Computed values

Task: estimate the DFT-PBEsol result for GaZr₆Sb [Pm-3] (at the lattice parameters of Ta₆GaSb).
Answer: theoretical VBM–CBM gap 0.00 eV